Simulation summary

model native oxide of W: a-WO3, 4.1 OH nm⁻², reaction C4H9S* → C4H8 + S* + H* at a full inhibitor layer of butanethiol (bound by BuSH + OH* → C4H9S* + H2O; 4.1 per nm²), slab cell with a surface area of 1.46 nm² by rev-vdW-DF2//r2SCAN+rVV10 (remark: r2SCAN+rVV10 missed its lab check on layers' densities and losses; one patch of a glass that a learned potential made) → E_a 1.67 eV, reaction energy with products adsorbed 0.92 eV, energy of reaction to the separated products 1.39 eV, desorption energy of the gaseous by-product 0.48 eV
bare Cu(111), reaction C2H5S* + H2O → EtSH + OH* at a full inhibitor layer of ethanethiol (bound by EtSH → C2H5S* + ½ H2; 6.1 per nm²), 1.48 nm² cell by RPBE//r2SCAN+rVV10 (remark: r2SCAN+rVV10 missed its lab check on layers' densities and losses; a lower path may exist) → activation barrier from the adsorbed state 1.68 eV, transition-state energy relative to the separated reactants 1.73 eV
fluorinated α-Al2O3(0001), with 15.3 bridging F per nm², etch step *AlF3 + *O + HF(g) + H2O(g) → *AlF3-F + *O-H + H2O(g) (HF splitting its H-F bond over AlF3 and O, with H2O as the proton's relay), 1.37 nm² slab model by HSE06-D3(BJ)//r2SCAN+rVV10 (remark: not checked against measurements; a lower path may exist; a surface atom is also pulled from its site) → activation energy from the adsorbed state 3.26 eV, transition-state energy relative to the separated reactants 2.59 eV, E_a,rev (from adsorbed products) 3.00 eV
Si(110), with one H on each top Si atom, reaction Si-H* + SiH3Me → Si-SiH2Me* + H2 (SiH3Me = methylsilane), 1.25 nm² cell by rev-vdW-DF2//r2SCAN+rVV10 (remark: r2SCAN+rVV10 missed its lab check on barriers; a lower path may exist) → activation barrier from the adsorbed state 2.40 eV, transition-state energy relative to the separated reactants 2.19 eV
Cu2O(100) slab with 5.6 bridge-bonded OH per nm² (native Cu oxide model), reaction O-[C3H9Si]* + MoCl5 → O-MoCl4* + [C3H9Si]Cl at a full inhibitor layer of (dimethylamino)trimethylsilane (bound by SiMe3(NMe2) + H* → SiC3H9* + C2H7N; 2.8 per nm²), slab cell with a surface area of 1.43 nm² by optB88-vdW//r2SCAN+rVV10 (remark: not checked against measurements; an unconfirmed saddle; its electronic state is in doubt; the adsorbed precursor is ionized, so this holds only at about one per cell) → activation barrier from the adsorbed state 3.08 eV
clean (001) surface of C54-type TiSi2, reaction Si(nPr)(OMe)3 → Si(nPr)(OMe)2* + OMe* (Si(nPr)(OMe)3 = trimethoxy(propyl)silane), slab cell with a surface area of 1.57 nm² by r2SCAN+rVV10 (remark: this method missed its lab check on barriers; a lower, reacted state exists; includes a rearrangement of the surface; the slab has a lower form) → activation barrier from the adsorbed state 0.21 eV
non-crystalline Ta2O5 with 4.7 surface OH groups per square nanometer, reaction O-H* + Ru(EtCp)(NC4H4) → O-Ru(EtCp)* + pyrrole (Ru(EtCp)(NC4H4) = (ethylcyclopentadienyl)(pyrrolyl)ruthenium), slab cell with a surface area of 1.27 nm² by rev-vdW-DF2//r2SCAN+rVV10 (remark: r2SCAN+rVV10 missed its lab check on barriers; a lower path may exist; one patch of a glass that a learned potential made; the slab has a lower form) → activation barrier from the adsorbed state 1.14 eV, transition-state energy relative to the separated reactants -0.63 eV
OH/4H-SiC(0001) (one OH on every first-layer Si), reaction O-H* + MoO2Cl2 → O-MoO2Cl* + HCl, slab cell with a surface area of 0.98 nm² by r2SCAN+rVV10 (remark: this method missed its lab check on barriers; a higher saddle may lie on the way; a lower path may exist; on the hexagonally stacked one of this polytype's two terraces) → activation barrier from the adsorbed state 0.69 eV, transition-state energy relative to the separated reactants 0.25 eV
clean monoclinic HfO2(-111), reaction MoF6 → MoF5* + F* (dissociative adsorption), lateral cell area of 1.31 nm² by ωB97M-V//r2SCAN+rVV10 (remark: r2SCAN+rVV10 missed its lab check on barriers; a higher saddle may lie on the way; a lower path may exist; the saddle covers only a later part of the step) → E_a from the start of the path 0.71 eV, transition-state energy relative to the separated reactants -3.70 eV, E_a,overall (largest energy increase from any state to a later one) 0.71 eV
non-crystalline SiO2 with 4.1 surface OH groups per square nanometer, reaction CH3O3S* + H2 → MeSO3H + H* at a full inhibitor layer of methanesulfonic acid (bound by MeSO3H + OH* → CH3SO3* + H2O; 3.4 per nm²), slab cell with a surface area of 1.45 nm² by r2SCAN+rVV10 (remark: this method missed its lab check on layers' densities and losses; one patch of a glass that a learned potential made; the slab has a lower form) → activation barrier from the adsorbed state 1.75 eV, transition-state energy relative to the separated reactants 1.66 eV, reaction energy to the adsorbed products, relative to the separated reactants 0.58 eV, ΔE_rxn (separated reactants → separated products) 1.33 eV, desorption energy of the gaseous by-product 0.74 eV
bare (0001) face of cobalt, reaction Ti(NMe2)4 → C8H23N4Ti* + H* (by C-H scission; Ti(NMe2)4 = tetrakis(dimethylamido)titanium), slab cell with a surface area of 0.84 nm² by r2SCAN+rVV10 (remark: this method missed its lab check on barriers; crowded by its periodic images) → activation barrier from the adsorbed state 0.60 eV, transition-state energy relative to the separated reactants -1.65 eV
non-crystalline CaMgSi2O6, reaction Mg-O + H2O → Mg-OH + H-O of one molecule with one Mg-O bond, at one 1.91 Å bond picked as typical, with the attacked Mg bonded to 4 O, and the leaving O to 1 Si, 1 Mg and 1 Ca at angles of 98° and 142° to the bond by r2SCAN on r2SCAN+rVV10 geometries (remark: barely checked against measurements; a learned potential made the glass; other bonds change too; probably about 0.2 eV too low, to judge by coupled cluster on molecules; the search is unsure in glasses with a metal; includes the molecule's move from another atom, where it may react more easily; the attacked bond doesn't fully break) → energy barrier relative to the most stable pre-reaction complex at the bond 1.11 eV